Computed values

According to r²SCAN+rVV10, C16H14CuN8 in P21/c has a mh* (7° from a) of 38 m₀.
According to r2SCAN meta-GGA, Cs2Sr(CO3)2 in R-3m has an effective mass of holes in the a–b plane of 3.1 m₀.
According to r²SCAN+rVV10, Na(CH4ON2)Cl·H2O in C2 has a hole effective mass along b of 2.6 m₀ and a hole effective mass along [001] of 5.5 m₀.
According to r²SCAN+rVV10, UO2At in Cmcm has a m*h,a of 0.41 m₀, a hole effective mass along [001] of 3.3 m₀ and a hole effective mass along b of 4.7 m₀.
At the r2SCAN meta-GGA level, CrCmPoO6 in P-31c shows an effective mass of holes in the a–b plane of 2.1 m₀ and a hole effective mass along [001] of 2.2 m₀.
According to r²SCAN+rVV10, RbNp2SbS8 in Cm has a mh* (3° from a) of 0.38 m₀, a hole effective mass along b of 3.4 m₀ and a hole effective mass at 3° from the normal to the ab plane of 4.4 m₀.
At the r2SCAN meta-GGA level, PbHfSi2O7 in C2 shows an effective hole mass 22° away from the [101] direction of 1.3 m₀, a hole effective mass along b of 2.0 m₀ and an effective hole mass mh parallel to [10−1] of 15 m₀.
At the r2SCAN meta-GGA level, BaPuO4 in Pbcm shows a hole effective mass along [001] of 5.7 m₀ and a hole effective mass along b of 11 m₀.
According to r²SCAN+rVV10, GdYBr3 in C2/m has a hole effective mass along b of 2.0 m₀ and a m*h,a of 5.0 m₀.
According to r²SCAN+U+rVV10, Tl3MnBr5 in I4/mcm has an effective mass of holes in the a–b plane of 0.77 m₀.
At the r2SCAN meta-GGA level, Tl2HfTe3O12 in R-3m shows an effective mass of holes in the a–b plane of 6.5 m₀ and a hole effective mass along [001] of 1.6 m₀.
According to r²SCAN+rVV10, Rb3Nb2Br9 in P63/mmc has an effective mass of holes in the a–b plane of 2.1 m₀.